When an O atom (bonded to 2 In and 1 Ga; 2.97 Å from the defect) at an O vacancy holding one H (charge -1; as H on metal; the missing O was bonded to 2 In and 2 Ga; nearest metals Ga at 1.8 Å, In at 2.4 Å, Ga at 2.5 Å, In at 3.1 Å and In at 3.3 Å) in amorphous In-Ga-Zn oxide (In:Ga:Zn = 2:3:1) is calculated with r²SCAN (remark: not checked against measurements; a learned potential made the glass; it may ionize in a larger cell; metals trap two of the electrons, and in HSE06 such forms are almost never as stable as charge +1; without the cell's charged background, about 0.2 eV higher per unit of positive charge; with the core hole its sign may differ), the ΔEB(O 1s, initial state) with respect to the pristine-film O average is 0.06 eV and the defect-induced initial-state shift in the O 1s binding energy of the same atom is -0.24 eV. When an O atom (bonded to 2 In and 1 Zn; 2.72 Å from the defect) at an O vacancy holding two H (charge 0; as two H on metals; the missing O was bonded to 2 In, 1 Ga and 1 Zn; nearest metals In at 2.0 Å, In at 2.2 Å, Ga at 2.3 Å, Zn at 2.8 Å and Ga at 3.3 Å) in amorphous indium gallium zinc oxide with an atomic ratio of In:Ga:Zn = 3:1:2 is calculated with r²SCAN (remark: not checked against measurements; a learned potential made the glass; includes a lasting rearrangement of the glass; with the core hole its sign may differ), the ΔEB(O 1s, initial state) with respect to the pristine-film O average is -0.56 eV and the defect-induced initial-state shift in the O 1s binding energy of the same atom is 0.11 eV. When an O atom (bonded to 1 In and 3 Zn; to 2 In and 2 Zn without the defect; 3.45 Å from the defect) at an O vacancy (charge +2; the missing O was bonded to 1 In and 3 Zn; nearest metals Zn at 1.6 Å, Zn at 2.2 Å, Zn at 2.2 Å, In at 3.2 Å and In at 3.3 Å) in indium zinc oxide (amorphous, 1 In per 2 Zn) is calculated with r²SCAN (remark: not checked against measurements; a learned potential made the glass; includes a lasting rearrangement of the glass; without the cell's charged background, about 0.2 eV higher per unit of positive charge; with the core hole its sign may differ), the ΔEB(O 1s, initial state) with respect to the pristine-film O average is -0.16 eV and the defect-induced initial-state shift in the O 1s binding energy of the same atom is -0.04 eV. When an O atom (bonded to 2 In and 1 Ga; 3.04 Å from the defect) at an O vacancy holding one H (charge +1; as H on metal; the missing O was bonded to 3 In; nearest metals In at 2.1 Å, In at 2.3 Å, In at 2.5 Å, In at 3.1 Å and In at 3.2 Å) in amorphous indium gallium zinc oxide with an atomic ratio of In:Ga:Zn = 4:1:1 is calculated with r²SCAN (remark: not checked against measurements; a learned potential made the glass; without the cell's charged background, about 0.2 eV higher per unit of positive charge; with the core hole its sign may differ), the ΔEB(O 1s, initial state) with respect to the pristine-film O average is 0.13 eV and the defect-induced initial-state shift in the O 1s binding energy of the same atom is 0.04 eV. When an O atom (bonded to 1 In and 3 Zn; 3.93 Å from the defect) at an O vacancy with one H 3.6 Å away (charge -1; as H on metal; the missing O was bonded to 2 In and 1 Zn; the metals nearest to the vacant site are In at 1.6 Å, In at 2.1 Å, In at 2.2 Å, Zn at 2.6 Å and Zn at 3.1 Å) in amorphous indium gallium zinc oxide with an atomic ratio of In:Ga:Zn = 3:1:1 is calculated with r²SCAN (remark: not checked against measurements; a learned potential made the glass; it may ionize in a larger cell; metals trap two of the electrons, and in HSE06 such forms are almost never as stable as charge +1; without the cell's charged background, about 0.2 eV higher per unit of positive charge; with the core hole its sign may differ), the ΔEB(O 1s, initial state) with respect to the pristine-film O average is -0.19 eV and the defect-induced initial-state shift in the O 1s binding energy of the same atom is -0.04 eV. We ran r²SCAN on an O atom (bonded to 3 Ga; 3.68 Å from the defect) at interstitial H (charge -1; as a hydroxyl; nearest metals Ga at 2.3 Å, Ga at 2.4 Å, Ga at 2.6 Å, Ga at 2.7 Å and Zn at 3.1 Å) in gallium zinc oxide (amorphous, 5 Ga per 1 Zn) (remark: not checked against measurements; a learned potential made the glass; metals trap two of the electrons; without the cell's charged background, about 0.2 eV higher per unit of positive charge; with the core hole its sign may differ) and found that its ΔEB(O 1s, initial state) with respect to the pristine-film O average is 0.75 eV and its defect-induced initial-state shift in the O 1s binding energy of the same atom is 0.12 eV. We ran r²SCAN on an O atom (bonded to 1 In and 2 Ga; 3.72 Å from the defect) at interstitial H (charge +1; as a hydroxyl; nearest metals Ga at 2.3 Å, Ga at 2.4 Å, In at 2.8 Å, Ga at 3.0 Å and Ga at 3.0 Å) in amorphous In-Ga oxide (In:Ga = 1:2) (remark: not checked against measurements; a learned potential made the glass; without the cell's charged background, about 0.2 eV higher per unit of positive charge; with the core hole its sign may differ) and found that its ΔEB(O 1s, initial state) with respect to the pristine-film O average is -0.26 eV and its defect-induced initial-state shift in the O 1s binding energy of the same atom is 0.01 eV. When an O atom (of a hydroxyl; neighbours In at 2.24 Å (which has 6 O), In at 2.42 Å (5 O), In at 2.51 Å (5 O); H at 0.971 Å; 0.97 Å from the defect) at an O vacancy holding two H (charge +2; as one H on metal and a hydroxyl; the missing O was bonded to 3 In; nearest metals In at 2.0 Å, In at 2.3 Å, In at 2.7 Å, Zn at 2.8 Å and In at 3.5 Å) in indium zinc oxide (amorphous, 5 In per 1 Zn) is calculated with r²SCAN (remark: not checked against measurements; a learned potential made the glass; without the cell's charged background, about 0.2 eV higher per unit of positive charge; with the core hole its sign may differ), the ΔEB(O 1s, initial state) with respect to the pristine-film O average is 0.92 eV and the defect-induced initial-state shift in the O 1s binding energy of the same atom is 1.57 eV. When an O atom (bonded to 1 In and 2 Ga; 2.45 Å from the defect) at an O vacancy (charge +2; the missing O was bonded to 2 In and 1 Ga; nearest metals In at 2.3 Å, Ga at 2.7 Å, In at 2.8 Å, Ga at 3.1 Å and Ga at 3.3 Å) in amorphous In-Ga-Zn oxide (In:Ga:Zn = 1:4:1) is calculated with r²SCAN (remark: not checked against measurements; a learned potential made the glass; without the cell's charged background, about 0.2 eV higher per unit of positive charge; with the core hole its sign may differ), the ΔEB(O 1s, initial state) with respect to the pristine-film O average is 0.56 eV and the defect-induced initial-state shift in the O 1s binding energy of the same atom is 0.59 eV. We ran r²SCAN on an O atom (bonded to 2 Ga and 2 Zn; 3.68 Å from the defect) at interstitial H (charge +1; as a hydroxyl; nearest metals Zn at 2.3 Å, Zn at 2.4 Å, Ga at 2.5 Å, Zn at 2.6 Å and Ga at 2.7 Å) in amorphous indium gallium zinc oxide with an atomic ratio of In:Ga:Zn = 1:3:6 (remark: not checked against measurements; a learned potential made the glass; without the cell's charged background, about 0.2 eV higher per unit of positive charge; with the core hole its sign may differ) and found that its ΔEB(O 1s, initial state) with respect to the pristine-film O average is 0.64 eV and its defect-induced initial-state shift in the O 1s binding energy of the same atom is 0.29 eV. When an O atom (bonded to 4 In and 1 Zn; 3.06 Å from the defect) at interstitial H (charge -1; as H on metal; nearest metals In at 1.9 Å, In at 1.9 Å, In at 2.5 Å, In at 3.1 Å and In at 3.4 Å) in indium zinc oxide (amorphous, 2 In per 1 Zn) is calculated with r²SCAN (remark: not checked against measurements; a learned potential made the glass; the structure isn't a minimum in HSE06; usually not the lowest form at this charge; includes a lasting rearrangement of the glass; without the cell's charged background, about 0.2 eV higher per unit of positive charge; with the core hole its sign may differ), the ΔEB(O 1s, initial state) with respect to the pristine-film O average is 0.19 eV and the defect-induced initial-state shift in the O 1s binding energy of the same atom is 0.12 eV. We ran r²SCAN on an O atom (bonded to 1 Ga and 2 Zn; 2.50 Å from the defect) at an O vacancy holding two H (charge 0; as two H on metals; the missing O was bonded to 2 Ga and 2 Zn; nearest metals Ga at 2.2 Å, Ga at 2.4 Å, Zn at 2.5 Å, Zn at 2.6 Å and Ga at 3.6 Å) in gallium zinc oxide (amorphous, 2 Ga per 1 Zn) (remark: not checked against measurements; a learned potential made the glass; with the core hole its sign may differ) and found that its ΔEB(O 1s, initial state) with respect to the pristine-film O average is -0.69 eV and its defect-induced initial-state shift in the O 1s binding energy of the same atom is -0.39 eV. We ran r²SCAN on an O atom (bonded to 3 In and 1 Ga; 3.04 Å from the defect) at interstitial H (charge -1; as a hydroxyl; nearest metals Ga at 2.4 Å, In at 2.6 Å, In at 2.7 Å, In at 2.8 Å and In at 2.9 Å) in indium gallium oxide (amorphous, 3 In per 1 Ga) (remark: not checked against measurements; a learned potential made the glass; metals trap two of the electrons, and in HSE06 such forms are almost never as stable as charge +1; includes a lasting rearrangement of the glass; without the cell's charged background, about 0.2 eV higher per unit of positive charge; with the core hole its sign may differ) and found that its ΔEB(O 1s, initial state) with respect to the pristine-film O average is 0.22 eV and its defect-induced initial-state shift in the O 1s binding energy of the same atom is 0.43 eV. When an O atom (bonded to 2 In and 2 Zn; 2.99 Å from the defect) at interstitial H (charge +1; as a hydroxyl; nearest metals Zn at 2.3 Å, Zn at 2.4 Å, Zn at 2.5 Å, Zn at 2.6 Å and Zn at 3.1 Å) in indium zinc oxide (amorphous, 1 In per 5 Zn) is calculated with r²SCAN (remark: not checked against measurements; a learned potential made the glass; without the cell's charged background, about 0.2 eV higher per unit of positive charge; with the core hole its sign may differ), the ΔEB(O 1s, initial state) with respect to the pristine-film O average is 0.15 eV and the defect-induced initial-state shift in the O 1s binding energy of the same atom is -0.04 eV. We ran r²SCAN on an O atom (bonded to 3 In; 2.81 Å from the defect) at an O vacancy holding one H (charge -1; as H on metal; the missing O was bonded to 3 In; nearest metals In at 1.8 Å, In at 2.2 Å, In at 2.2 Å, In at 2.9 Å and In at 3.6 Å) in amorphous indium gallium zinc oxide with an atomic ratio of In:Ga:Zn = 10:1:1 (remark: not checked against measurements; a learned potential made the glass; it may ionize in a larger cell; metals trap two of the electrons, and in HSE06 such forms are almost never as stable as charge +1; without the cell's charged background, about 0.2 eV higher per unit of positive charge; with the core hole its sign may differ) and found that its ΔEB(O 1s, initial state) with respect to the pristine-film O average is 0.37 eV and its defect-induced initial-state shift in the O 1s binding energy of the same atom is -0.15 eV. When an O atom (bonded to 1 In and 2 Ga; 3.47 Å from the defect) at interstitial H (charge -1; as a hydroxyl; nearest metals In at 2.5 Å, Zn at 2.7 Å, Zn at 2.7 Å, In at 3.6 Å and Ga at 3.6 Å) in amorphous InGaZnO4 of low density (4.75 g/cm³) is calculated with r²SCAN (remark: not checked against measurements; a learned potential made the glass; metals trap two of the electrons, and in HSE06 such forms are almost never as stable as charge +1; without the cell's charged background, about 0.2 eV higher per unit of positive charge; with the core hole its sign may differ), the ΔEB(O 1s, initial state) with respect to the pristine-film O average is 0.34 eV and the defect-induced initial-state shift in the O 1s binding energy of the same atom is 0.01 eV. When an O atom (bonded to 2 In and 1 Ga; 3.07 Å from the defect) at interstitial H (charge +1; as a hydroxyl; nearest metals Ga at 2.4 Å, In at 2.6 Å, In at 2.6 Å, In at 2.7 Å and In at 2.9 Å) in indium gallium oxide (amorphous, 1 In per 1 Ga) is calculated with r²SCAN (remark: not checked against measurements; a learned potential made the glass; without the cell's charged background, about 0.2 eV higher per unit of positive charge; with the core hole its sign may differ), the ΔEB(O 1s, initial state) with respect to the pristine-film O average is 0.11 eV and the defect-induced initial-state shift in the O 1s binding energy of the same atom is 0.24 eV. When an O atom (of a hydroxyl; neighbours Zn at 2.04 Å (which has 4 O), Zn at 2.22 Å (5 O), In at 2.52 Å (6 O); H at 0.970 Å; 0.97 Å from the defect) at interstitial H (charge +1; as a hydroxyl; nearest metals Zn at 2.4 Å, Ga at 2.6 Å, Zn at 2.6 Å, Zn at 2.7 Å and In at 2.8 Å) in amorphous indium gallium zinc oxide with an atomic ratio of In:Ga:Zn = 5:1:6 is calculated with r²SCAN (remark: not checked against measurements; a learned potential made the glass; without the cell's charged background, about 0.2 eV higher per unit of positive charge; with the core hole its sign may differ), the ΔEB(O 1s, initial state) with respect to the pristine-film O average is 0.79 eV and the defect-induced initial-state shift in the O 1s binding energy of the same atom is 1.41 eV. When an O atom (bonded to 1 Ga and 2 Zn; 3.59 Å from the defect) at interstitial H (charge -1; as a hydroxyl; nearest metals Zn at 2.3 Å, Zn at 2.4 Å, Ga at 2.6 Å, In at 2.6 Å and In at 3.0 Å) in amorphous indium gallium zinc oxide with an atomic ratio of In:Ga:Zn = 1:3:2 is calculated with r²SCAN (remark: not checked against measurements; a learned potential made the glass; metals trap two of the electrons, and in HSE06 such forms are almost never as stable as charge +1; without the cell's charged background, about 0.2 eV higher per unit of positive charge; with the core hole its sign may differ), the ΔEB(O 1s, initial state) with respect to the pristine-film O average is 0.15 eV and the defect-induced initial-state shift in the O 1s binding energy of the same atom is 0.41 eV. When an O atom (bonded to 2 In, 1 Ga and 1 Zn; 2.63 Å from the defect) at an O vacancy holding one H (charge -1; as H on metal; the missing O was bonded to 2 In, 1 Ga and 1 Zn; nearest metals Ga at 1.8 Å, In at 2.1 Å, In at 2.2 Å, Zn at 2.2 Å and In at 3.5 Å) in amorphous In-Ga-Zn oxide (In:Ga:Zn = 5:1:3) is calculated with r²SCAN (remark: not checked against measurements; a learned potential made the glass; it may ionize in a larger cell; metals trap two of the electrons, and in HSE06 such forms are almost never as stable as charge +1; without the cell's charged background, about 0.2 eV higher per unit of positive charge; with the core hole its sign may differ), the ΔEB(O 1s, initial state) with respect to the pristine-film O average is 0.55 eV and the defect-induced initial-state shift in the O 1s binding energy of the same atom is -0.08 eV. We ran r²SCAN on an O atom (bonded to 1 In, 1 Ga and 2 Zn; 3.52 Å from the defect) at interstitial H (charge -1; as a hydroxyl; nearest metals In at 2.6 Å, In at 2.6 Å, Zn at 2.8 Å, In at 2.9 Å and Zn at 3.1 Å) in amorphous indium gallium zinc oxide with an atomic ratio of In:Ga:Zn = 2:1:2 (remark: not checked against measurements; a learned potential made the glass; it may ionize in a larger cell; metals trap two of the electrons, and in HSE06 such forms are almost never as stable as charge +1; without the cell's charged background, about 0.2 eV higher per unit of positive charge; with the core hole its sign may differ) and found that its ΔEB(O 1s, initial state) with respect to the pristine-film O average is -0.12 eV and its defect-induced initial-state shift in the O 1s binding energy of the same atom is -0.19 eV. We ran r²SCAN on an O atom (bonded to 4 Zn; 3.12 Å from the defect) at an O vacancy holding one H (charge +1; as H on metal; the missing O was bonded to 5 Zn; nearest metals Zn at 1.9 Å, Zn at 2.3 Å, Zn at 2.3 Å, Zn at 2.4 Å and Zn at 2.7 Å) in amorphous Ga-Zn oxide (Ga:Zn = 1:5) (remark: not checked against measurements; a learned potential made the glass; without the cell's charged background, about 0.2 eV higher per unit of positive charge; with the core hole its sign may differ) and found that its ΔEB(O 1s, initial state) with respect to the pristine-film O average is -0.18 eV and its defect-induced initial-state shift in the O 1s binding energy of the same atom is -0.15 eV. We ran r²SCAN on an O atom (bonded to 4 In; 2.38 Å from the defect) at an O vacancy holding one H (charge +1; as H on metal; the missing O was bonded to 3 In; nearest metals In at 1.9 Å, In at 2.1 Å, In at 2.3 Å, In at 3.1 Å and Ga at 3.3 Å) in amorphous indium gallium zinc oxide with an atomic ratio of In:Ga:Zn = 2:1:1 (remark: not checked against measurements; a learned potential made the glass; without the cell's charged background, about 0.2 eV higher per unit of positive charge; with the core hole its sign may differ) and found that its ΔEB(O 1s, initial state) with respect to the pristine-film O average is 0.38 eV and its defect-induced initial-state shift in the O 1s binding energy of the same atom is 0.69 eV. When an O atom (neighbours Zn at 1.87 Å (which has 4 O), Zn at 1.92 Å (4 O), Zn at 1.96 Å (4 O); 3.88 Å from the defect) at an O vacancy holding one H (charge -1; as H on metal; the missing O was bonded to 1 In and 3 Zn; nearest metals In at 1.5 Å, Zn at 1.8 Å, Zn at 1.9 Å, Zn at 2.2 Å and In at 3.3 Å) in amorphous In-Zn oxide (In:Zn = 1:3) is calculated with r²SCAN (remark: not checked against measurements; a learned potential made the glass; it may ionize in a larger cell; metals trap two of the electrons, and in HSE06 such forms are almost never as stable as charge +1; without the cell's charged background, about 0.2 eV higher per unit of positive charge; with the core hole its sign may differ), the ΔEB(O 1s, initial state) with respect to the pristine-film O average is -0.78 eV and the defect-induced initial-state shift in the O 1s binding energy of the same atom is -0.76 eV.